Calculated properties

| compound | method | remark | result |
|---|---|---|---|
| interface of LaGaxY1−xO3 (x = 0.5) with LaAlxSc1−xO3 (x = 0.25) on a (001) LaGa0.5Y0.5O3 substrate | a dielectric-dependent hybrid + SOC | this method failed a lab check: barrier for electrons | conduction-band offset (second layer minus the first layer) -0.391 eV |
| TiN(001)/monazite-type LaPO4(001) | r2SCAN+rVV10 | - | interfacial separation 1.93 angstrom |
| Sn(100)/scheelite-type BaWO4(001) | r2SCAN+rVV10 | this method failed a lab check: a work of adhesion's change between two substrates | W_sep 0.35 J m⁻²; Wad (capped at 2γ_metal) 0.35 J m⁻²; contact angle 114 deg |
| Ni(111) on LaPO4(010) (monazite structure) | r2SCAN+rVV10 | this method failed a lab check: a work of adhesion's change between two substrates | W_sep 0.79 J m⁻²; Wad (capped at 2γ_metal) 0.79 J m⁻²; contact angle 133 deg |
| P-3m1 ZrTe2(0001) on P63/mmc MoS2(0001) | r2SCAN+rVV10 | - | shortest film–substrate distance 3.54 angstrom; interface dipole potential step ΔV -0.01 eV |
| α-FeSi2 deposited on Si(110), with interfacial P | r2SCAN meta-GGA | - | interfacial energy 1.13 J m⁻² |
| PtTe2/MoxW1−xSe2 (x = 0.5) bilayer | r2SCAN+rVV10 with HSE06 band edges | this method failed a lab check: barrier for holes | valence-band offset (bottom layer minus the top layer) -0.889 eV |
| Sc3Si5 deposited on InAlAs2(110) | r2SCAN meta-GGA | - | interfacial energy -0.38 J m⁻² |